Co(PF2)(PF3)* → Co(PF2)* + PF3* on Al/Co-terminated CoAl(110) / optB88-vdW//rev-vdW-DF2 (remark: the same calculation in rev-vdW-DF2 missed its lab check; the saddle has no imaginary mode on a rigid slab; an earlier saddle may be higher) / activation barrier from the adsorbed reactant 0.19 eV
reaction cyclo[CH(SiH2)CHCHCHCH]* → cyclo[CH(SiH)CHCHCHCH]* + H* on Si-terminated TiSi(210) (axes b < c < a) / RPBE//rev-vdW-DF2 / activation barrier from the adsorbed reactant 0.32 eV
SiClCH3* dissociation into SiCH3* and Cl* on the Si-terminated C49-TiSi2(021) surface (a < c < b) / rev-vdW-DF2 (remark: this method missed its lab check) / activation barrier from the adsorbed reactant 0.27 eV
dissociation of adsorbed CH2C(O)CHC(C)O into adsorbed CHC(O)CHC(C)O and H on Mo(111) / r2SCAN+rVV10//rev-vdW-DF2 (remark: the same calculation in rev-vdW-DF2 missed its lab check) / activation barrier from the adsorbed reactant 1.28 eV
dissociation of adsorbed W(CH2)(CH3) into adsorbed W(CH3) and CH2 on the Si-terminated (112) surface of tetragonal WSi2 / r2SCAN+rVV10//rev-vdW-DF2 (remark: the same calculation in rev-vdW-DF2 missed its lab check) / activation barrier from the adsorbed reactant 1.39 eV
reaction Al(MeCp)* → Al* + (MeCp)* on Al/Sc-terminated Al3Sc(111) / optB88-vdW//rev-vdW-DF2 (remark: the same calculation in rev-vdW-DF2 missed its lab check; DFT didn't follow the whole path) / activation barrier from the adsorbed reactant 0.31 eV / energy of the transition state relative to the gas-phase reactant -1.50 eV
*AlH3Cl → *AlH3 + *Cl on the Al/Ir-terminated IrAl(110) facet / RPBE//rev-vdW-DF2 (remark: a bond is so stretched that an adsorbate may be little more than its pieces) / activation barrier from the adsorbed reactant 0.75 eV
breakdown of SiH3SiH2 already adsorbed on ruthenium (10-15) into SiH3* and SiH2* / RPBE//rev-vdW-DF2 (remark: an adsorbate has partly split; a lower path, on which other bonds change too, may exist) / activation barrier from the adsorbed reactant 0.29 eV
dissociation of adsorbed HCOO into adsorbed CO2 and H on Rh(211) / RPBE//rev-vdW-DF2 / activation barrier from the adsorbed reactant 1.46 eV
the reaction C6H6* → cyclo[CCHCHCHCHCH]* + H* on Ir(211) / rev-vdW-DF2 (remark: this method missed its lab check) / activation barrier from the adsorbed reactant 1.18 eV / energy of the transition state relative to the gas-phase reactant -1.49 eV
reaction cyclo[C(CH2CH3)(SiI3)CHCHCHCH]* → cyclo[C(CH2CH3)(SiI2)CHCHCHCH]* + I* on Si-terminated NiSi2(111) / r2SCAN+rVV10//rev-vdW-DF2 (remark: the same calculation in rev-vdW-DF2 missed its lab check; the barrier may be too low, as DFT didn't follow the whole path) / activation barrier from the adsorbed reactant 0.85 eV / energy of the transition state relative to the gas-phase reactant -0.36 eV
H elimination from cyclo[CH2CH2CH2CHCH]* to give cyclo[CH2CH2CHCHCH]* + H* on the Si-terminated (011) face of RhSi in the MnP structure (b < a < c) / RPBE//rev-vdW-DF2 / activation barrier from the adsorbed reactant 0.81 eV / energy of the transition state relative to the gas-phase reactant 0.70 eV
reaction cyclo[CH(SiI3)CHCHCHCH]* → cyclo[CH(SiI2)CHCHCHCH]* + I* on Si-terminated hexagonal MoSi2(10-11) / r2SCAN+rVV10//rev-vdW-DF2 (remark: the same calculation in rev-vdW-DF2 missed its lab check) / activation barrier from the adsorbed reactant 0.63 eV / energy of the transition state relative to the gas-phase reactant -1.15 eV
fragmentation of surface-bound COH into surface-bound OH and a carbon adatom on the nickel-terminated (100) face of delta-Ni2Si (axes chosen so that b < a < c) / rev-vdW-DF2 (remark: this method missed its lab check) / activation barrier from the adsorbed reactant 1.09 eV
loss of one N(CH3)2 ligand from Al(N(CH3)2)3F* to form Al(N(CH3)2)2F* + N(CH3)2* on the Al-terminated Al3Ti(110) facet / r2SCAN+rVV10//rev-vdW-DF2 (remark: the same calculation in rev-vdW-DF2 missed its lab check) / activation barrier from the adsorbed reactant 0.46 eV
dissociation of adsorbed CH2CC into adsorbed CHCC and H on Co(0001) / r2SCAN+rVV10//rev-vdW-DF2 (remark: the same calculation in rev-vdW-DF2 missed its lab check) / activation barrier from the adsorbed reactant 0.98 eV